Computed values

Task: estimate the r²SCAN result for the point defect In_Zn in CdZnTe2 [R3m] (1/7 substitution).
Answer: unit-cell parameter a 4.527 angstrom, c-axis lattice parameter 22.11 angstrom, ⟨d⟩ from the doped site to its 4 NNs 2.954 angstrom and per-atom volume change ΔV/V_0 2.755 %

Task: estimate the GGA-PBEsol result for CrMn2Ni [Fm-3m] (remark: doubtful).
Answer: unit-cell parameter a 5.645 angstrom, calculated density 8.144 g cm⁻³, mean nearest-neighbour distance 2.444 angstrom and minimum interatomic distance 2.444 angstrom